First-principles data

Ba8Ge2AsP (I4/mmm) by SCAN (remark: doubtful: it includes the strain energy of another functional's geometry) => ΔE_mix vs. P4/mmm Ba4GeP and P4/mmm Ba4GeAs 0.248 meV/atom